| formula | space group | system | method | result |
|---|---|---|---|---|
| Fe₂Mg₂OTe₃ | P4̄m2 | spins up-down-up-down | LDA+U | maximum site-projected spin moment 3.280 μ_B |
| Ba₂VO₃H | Immm | - | TM | maximum site-projected spin moment 1.612 μ_B |
| CrAl | Fd3̄m | +3% biaxial strain in the (110) plane | DFT (r2SCAN) | maximum site-projected spin moment 3.027 μ_B; orbital part of the moment on the most strongly magnetic element -0.013 μ_B; elastic strain energy 18.97 meV per atom; average in-plane stress (tensile positive) 6.866 GPa |
| BaMoV2O8 | P-3m1 | - | r2SCAN+SOC | maximum site-projected spin moment 1.374 μ_B; maximum absolute local orbital moment 0.072 μ_B |